PdAu3Cu2Sn8 (Pm) was studied in PET-MAD-S 1.6 (machine-learned potential), where its transverse elastic wave velocity in the polycrystal equals 1.596 km s⁻¹ and its θ_D from elastic constants equals 190.3 K.

monoclinic AgYSTe (P2_1) was studied in GGA-PBEsol, where its transverse elastic wave velocity in the polycrystal equals 2.081 km s⁻¹ and its θ_D from elastic constants equals 238.4 K.

Within SevenNet-l3i5 (machine-learned potential), tetragonal GaMgPd4Y6 (I4/mmm) is found to have a transverse elastic wave velocity in the polycrystal of 1.623 km s⁻¹ and a θ_D from elastic constants of 192.5 K.

Within PET-OMAD-S (machine-learned potential), CdHg2Te3 (Cmc21) is found to have a transverse elastic wave velocity in the polycrystal of 1.252 km s⁻¹ and a θ_D from elastic constants of 129.1 K.

tetragonal Pt6IrFe (I4/mmm) was studied in r²SCAN, where its transverse elastic wave velocity in the polycrystal equals 2.243 km s⁻¹ and its θ_D from elastic constants equals 304.9 K.

Within GGA-PBEsol, tetragonal Ga5PAs4 (I-4m2) is found to have a transverse elastic wave velocity in the polycrystal of 2.972 km s⁻¹ and a θ_D from elastic constants of 349.6 K.

Within SevenNet-0 (machine-learned potential), CrW5Pt2 (P-4m2) is found to have a transverse elastic wave velocity in the polycrystal of 1.800 km s⁻¹ and a θ_D from elastic constants of 243.1 K.

Within GGA-PBEsol, tetragonal Pd2Ru2SbAs (P-4m2) is found to have a transverse elastic wave velocity in the polycrystal of 2.413 km s⁻¹ and a θ_D from elastic constants of 315.2 K.

monoclinic Ni4Pt3PdFe4Co4 (C2/m) was studied in EAM (force field), where its transverse elastic wave velocity in the polycrystal equals 2.131 km s⁻¹ and its θ_D from elastic constants equals 313.2 K.

Within GGA-PBEsol, monoclinic AgBS2 (C2/c) is found to have a transverse elastic wave velocity in the polycrystal of 2.029 km s⁻¹ and a θ_D from elastic constants of 251.6 K.

monoclinic Mg4Te3S (Cm) was studied in PET-OMAD-S (machine-learned potential), where its transverse elastic wave velocity in the polycrystal equals 1.839 km s⁻¹ and its θ_D from elastic constants equals 197.8 K.

Au8In2SnPbSb4 (Cmmm) was studied in PET-OMat-S (machine-learned potential), where its transverse elastic wave velocity in the polycrystal equals 0.853 km s⁻¹ and its θ_D from elastic constants equals 99.85 K.

Within GGA-PBEsol, hexagonal AlCu3Ti2 (P6_3/mmc) is found to have a transverse elastic wave velocity in the polycrystal of 3.356 km s⁻¹ and a θ_D from elastic constants of 466.1 K.

orthorhombic GaIn3P2Sb2 (Amm2) was studied in PET-MAD-S 1.6+D3(BJ) (machine-learned potential), where its transverse elastic wave velocity in the polycrystal equals 2.220 km s⁻¹ and its θ_D from elastic constants equals 242.5 K.

Within PET-OMat-S (machine-learned potential), rhombohedral HgMg3Te3Se (R3m) is found to have a transverse elastic wave velocity in the polycrystal of 1.694 km s⁻¹ and a θ_D from elastic constants of 176.1 K.

monoclinic Nb2TiSi3Ge3 (C2) was studied in PET-OMat-S (machine-learned potential), where its transverse elastic wave velocity in the polycrystal equals 3.995 km s⁻¹ and its θ_D from elastic constants equals 528.1 K.